Simulation summary

With mBEEF, we obtain for the $\mathrm{Co_{Pt}}$ defect in BaSrPt (#216) (1 in 8) a calculated E$_{LUMO}$ − E$_{HOMO}$ of 0.000 eV. Calculations on Ge$_{3}$Bi$_{11}$SeTe$_{21}$ (#157) with hybrid DFT (HSE06) yield a calculated E$_{LUMO}$ − E$_{HOMO}$ of 0.334 eV and a largest atomic spin magnetic moment of 0.159 μB. With PBEsol+D3(BJ), we obtain for the $\mathrm{Te_{As}}$ defect in SrCaCu$_{2}$As$_{2}$ (#164) (1 in 8) a calculated E$_{LUMO}$ − E$_{HOMO}$ of 0.000 eV. Calculations on Zn substituting for Cd in Cu2CdSnS4 (Pmn21) (1 in 4) with GW (G₀W₀@r2SCAN) yield a calculated E$_{LUMO}$ − E$_{HOMO}$ of 0.373 eV. With DFT (r2SCAN), we obtain for Pb$_{2}$CdTe$_{3}$ (#71) a calculated E$_{LUMO}$ − E$_{HOMO}$ of 0.000 eV. Calculations on the $\mathrm{Al_{Pb}}$ defect in pyrite-type PbO$_{2}$ (#205) (1 in 16) with vdW-DF-cx yield a calculated E$_{LUMO}$ − E$_{HOMO}$ of 0.000 eV. Calculations on MnIn2GeO6 (R3) with hybrid DFT (HSE06) yield a calculated E$_{LUMO}$ − E$_{HOMO}$ of 1.802 eV and a largest atomic spin magnetic moment of 4.341 μB. With hybrid DFT (HSE06), we obtain for Ce substituting for Ba in cubic BaSnO3 (Pm-3m) (1 in 8) a calculated E$_{LUMO}$ − E$_{HOMO}$ of 0.000 eV. Calculations on a neutral Zn-on-Hg antisite (site 3 of 3) in CdHg6ZnS8 (P-42m) (32-atom cell) with DFT-PBEsol yield a calculated E$_{LUMO}$ − E$_{HOMO}$ of 0.000 eV. With WC, we obtain for a neutral Sn vacancy in LiSnAs (R-3m) (24-atom cell) a calculated E$_{LUMO}$ − E$_{HOMO}$ of 0.000 eV. Calculations on the neutral $\mathrm{Se_{As}}$ defect in Tl$_{3}$AsSe$_{3}$ (#160) (28-atom cell) with DFT-PBEsol yield a calculated E$_{LUMO}$ − E$_{HOMO}$ of 0.000 eV. With DFT-PBEsol, we obtain for the $\mathrm{Se_{Te}}$ defect in HgGaSbTe (#160) (25% Se) a calculated E$_{LUMO}$ − E$_{HOMO}$ of 0.000 eV.